Computed values

According to r2SCAN+rVV10//rev-vdW-DF2, the cyclic adsorbate cyclo[CH₂CH₂CH₂CH₂CH₂CH₂CH₂CH] on a Ru(0001) slab (remark: the same calculation in rev-vdW-DF2 missed its lab check) has a formation energy (against CH4(g) and H2(g)) of 5.53 eV.

At the r2SCAN+rVV10//rev-vdW-DF2 level, SiF₃ on Si-precovered Mo(110) (14.3 Si/nm²) (1.12 nm² surface supercell) (remark: the same calculation in rev-vdW-DF2 missed its lab check on clean surfaces) shows a formation energy (against HF(g), SiH4(g) and H2(g)) of -4.69 eV and a change in adsorption energy from the clean surface (positive if weaker) of 0.77 eV.

At the hybrid DFT (HSE06) level, the interstitial O₂ molecule in InGaZnO₄ (amorphous, 270 K/ps cooling) (site beside a cavity, triplet O₂ when q = 0, no metal–O bond at either end, n-type limit with EF at the CBM, vs. O₂ gas) (remark: a learned potential made the glass; not checked against measurements, and a related check on crystals missed; without dispersion; one site in one model) shows a formation energy (charge 0) of 0.87 eV.